DFT results

When AlBN2 (R3m) is calculated with SCAN, the mean electron effective mass is 0.42 m_e.

When LiAlO2 (I-42d) (I-4 order) is calculated with RPA@r2SCAN, the energy relative to the I-42d order is -0.003 meV/atom.

When cubic lanthanum oxide (#206) is calculated with PBEsol, the calculated smallest direct gap is 3.605 eV. In the lab, La2O3 (C-form, Ia-3) shows an optical gap of 5.6 eV (film, onset of strong absorption, UV absorption edge).

We ran PET-OMAD-S (machine-learned potential) on BiTeS (#12) and found that its lowest optical phonon at the zone centre (negative if imaginary) is 35.58 cm⁻¹.

When Cs₂TeO₂F₄ (#139) (at 1 GPa) is calculated with HSE06 (remark: doubtful: two programs disagree under PBEsol), the volume is 21 Å³/atom.

When HfZr₇C₄N (#160) is calculated with PBEsol, the bulk modulus is 167 GPa.

We ran LDA on B3 beryllium telluride (+2.25% shear strain between [110] and [001]) and found that its energy relative to the unstrained cell is 1.795 meV/atom and its shear stress is 1.183 GPa.

We ran MACE-MPA-0+D3(BJ) (machine-learned potential) on Ir₄Sb₄TeS₃ (#146) and found that its shear modulus (Hill average) is 80.93 GPa, its Young's modulus (Hill average) is 207.9 GPa, its elastic constant C11 is 271.8 GPa, its elastic constant C12 is 111.8 GPa, its elastic constant C13 is 109.1 GPa and its elastic constant C33 is 244.8 GPa.

When the Ni-Fe compound Ni₃Fe (#59) (-2% biaxial strain in the (001) plane) is calculated with SevenNet-0 (machine-learned potential), the energy relative to the unstrained cell is 7.252 meV/atom and the mean in-plane stress, positive in tension is -5.422 GPa.

When LaMn₂Ge₂N (#65) is calculated with HSE06, the net magnetic moment is 0.0 μB/atom.

We ran LAK on hafnium zirconium titanium nitride (HfZrTiN₃) (#8) and found that its density of states within about 0.4 eV of the Fermi level is 0.342 states/eV per atom.

When nickel gold silicide (Ni₉AuSi₂) (#123) is calculated with PBEsol+SOC, the density of states within about 0.4 eV of the Fermi level is 1.144 states/eV per atom, the largest spin moment on one atom is 0.167 μB and the largest orbital moment on one atom, in size is 0.012 μB.